First-principles data

At the RPBE ΔSCF on r²SCAN+rVV10 geometries level, a C atom (bonded to H and 2 C; one of 3 alike) of intact adsorbed benzene on bare Ru(0001) (coverage 0.99 per nm²) (remark: its lab check passed, but had no case like this) shows a C 1s binding energy (referenced to the Fermi level, calibrated to one measured line) of 284.50 eV. According to HSE06 + transition-state theory with a kT/h prefactor, near-interfacial oxygen vacancy in the SiO2/Si(001) system (0.0 Å into the Si from interface 1, total charge 0, reaction: Si-Si + H2 → Si-H + H-Si) (remark: one path at one site in one model; the products have a lower arrangement; not checked against measurements) has a log10(k_rev/s⁻¹) with zero-point energy correction at 125 °C of -6.0 and a log10(k_rev/s⁻¹) with zero-point energy correction at 400 °C of 1.9. At the rev-vdW-DF2 level, a 5-atom Ti cluster on Si(111), with one CH3 on each top Si atom (lowest form found, unreacted with the surface) (remark: the same calculation in r2SCAN+rVV10 missed its lab check; may include a change of the surface itself; rests on an intact structure that is metastable against reacting with the surface) shows a formation energy per atom with respect to bulk metal of 2.46 eV, an average energy per atom needed to remove all atoms of the cluster from the surface to vacuum as free atoms of 2.92 eV and an energy to split into supported clusters of 3 and 2 atoms of 3.83 eV. According to optB88-vdW//rev-vdW-DF2, CH2CHCH2 adsorbed on Co/Si-terminated CoSi(100) precovered with 8.5 SiCl per nm² (1.17 nm² cell) (remark: the same calculation in rev-vdW-DF2 missed its lab check on clean surfaces; the program warned about an electronic state; an adsorbed state may be short-lived; the search may have missed a lower arrangement of the layer) has a formation energy referenced to gas-phase CH4 and H2 of 3.92 eV. At the DFT (r2SCAN) level, a neutral niobium vacancy defect in trigonal diniobium nitride (space group P-31m, trigonal) (remark: not checked against measurements) shows a formation energy relative to bulk Nb of 2.93 eV. According to r²SCAN+rVV10, acetone adsorbed on amorphous SiO2 with 4.1 OH per nm² (coverage 0.69 per nm², intact) (remark: one small patch, and a learned potential made the glass; the surface is metastable, as it has a lower form; at best metastable, as a reacted form is lower in r2SCAN+rVV10) has a Q_Bader(adsorbate), net of 0.07 e and a ΔE_vac on adsorption of 0.07 eV. According to optB88-vdW//rev-vdW-DF2, the reaction SiH3Cl* → SiH3* + Cl* on Si-terminated Mo3Si(110) (remark: the same calculation in rev-vdW-DF2 missed its lab check) has an activation energy from the adsorbed reactant of 0.24 eV and an energy of the activated complex relative to the reactant in the gas phase of -1.19 eV. According to r²SCAN+rVV10, a surface Ir atom (bonded to H and 9 Ir; 1.2 Å below the adsorbate-free surface's top heavy atom; one of 2 alike) beside intact adsorbed HfCp(NMe2)3 on p(2×2)-O/Ir(111) (0.25 ML, fcc hollow) (coverage 0.98 × 10¹⁴ cm⁻²) has an interatomic distance between bonded Ir and H atoms of 1.74 Å, a shortest Ir–Ir bond of 2.70 Å and a largest bond length d(Ir–Ir) of 2.73 Å. At the ωB97M-V//r²SCAN+rVV10 level, the reaction Zr(HCOO)3* + F* + HCOOH(g) → Zr(HCOO)4* + HF(g) at a top Zr atom (originally bonded to 6 F) on beta-ZrF4 (100) (surface unit cell of 1.54 nm²) (remark: not checked against measurements; a state may be metastable) shows a reaction energy of the ligand's uptake of 0.59 eV. At the DFT (r2SCAN) level, Ta-site Ti in amorphous Ta75Si25 (averaged over sites) (remark: not checked against measurements; a learned potential made the glass; sites were chosen for an easy hop of the host's atom) shows an impurity–vacancy binding energy with a neighboring V_Ta (positive values mean attraction) of 0.06 eV, a barrier to jump into a neighbouring Ta vacancy of 0.36 eV and an Ea(vacancy hop) − Ea(Ta self-hop), from barrier difference minus vacancy binding of -0.21 eV. At the detailed balance with unit sticking on rev-vdW-DF2 level, SiBr3Cl/C49-TiSi2(021) (Si-terminated, a < c < b) (remark: this method missed its lab check on binding energies) shows a desorption rate constant at 200 °C, log10(k/s⁻¹) of 13.0, a desorption rate constant at 300 °C, log10(k/s⁻¹) of 13.6 and a desorption rate constant at 400 °C, log10(k/s⁻¹) of 14.0. According to rev-vdW-DF2, CH3N(CH3)CHC(CH2)O(a) → CH3N(CH2)CHC(CH2)O(a) + H(a) on the Cu(111) facet has a length of the breaking C-H bond in the transition state of 1.84 Å, an absolute value of the transition-state imaginary frequency, frozen slab of 604 cm⁻¹, a net Bader charge on the adsorbate in the activated complex of -0.57 e and a zero-point energy correction to the forward activation energy of -0.17 eV. According to rev-vdW-DF2, gaseous C14H36GeN8 (SMILES CN(C)C(=[N][Ge]([N]=C(N(C)C)N(C)C)([N](C)C)[N](C)C)N(C)C) (from the crystal with space group P21/c, 4 formula units per primitive cell) has an electric dipole moment of 5.16 D and a ⟨Ge–N⟩ of 1.847 Å. At the scalar-relativistic r²SCAN level, a neutral Pd atom interacting with a neutral Os atom in vacuum (lowest-energy state found, separate α and β spatial orbitals) shows a total spin squared ⟨S²⟩ at an interatomic distance of 0.9 Å of 2.02, a total spin squared ⟨S²⟩ at an interatomic distance of 1 Å of 2.06, a total spin squared ⟨S²⟩ at an interatomic distance of 1.1 Å of 2.01, a total spin squared ⟨S²⟩ at an interatomic distance of 1.2 Å of 2.01, a total spin squared ⟨S²⟩ at an interatomic distance of 1.3 Å of 0.00 and a total spin squared ⟨S²⟩ at an interatomic distance of 1.4 Å of 2.01. According to DFT (r2SCAN), an O atom (of a hydroxyl; neighbours Ga at 2.04 Å (which has 5 O), Ga at 2.07 Å (5 O), Zn at 2.13 Å (5 O); H at 0.974 Å; 0.97 Å from the defect) at interstitial H (charge +1; as a hydroxyl; nearest metals Ga at 2.3 Å, Zn at 2.4 Å, Ga at 2.5 Å, Ga at 2.9 Å and In at 3.3 Å) in a-InGaZnO (In:Ga:Zn = 2:1:2) (remark: not checked against measurements; a learned potential made the glass; includes a lasting rearrangement of the glass; without the cell's charged background, about 0.2 eV higher per unit of positive charge; with the core hole its sign may differ) has an initial-state contribution to the O 1s binding energy shift from the average over O atoms in the defect-free film of 1.21 eV and an O 1s binding energy shift in the initial-state approximation, relative to the same atom without the defect of 1.03 eV. According to r²SCAN+rVV10, Zr(NMe2)4 adsorbed on TiN(111), with a full layer of O in the places of the next N (coverage 0.68 per nm², intact) (remark: not checked against measurements; partly dissociated, with a bond stretched by over 18%; an idealized termination; at best metastable, as a reacted form is lower in r2SCAN+rVV10; a bond of the surface opens) has an adsorbate binding energy Eb (more negative = stronger binding) of -2.47 eV.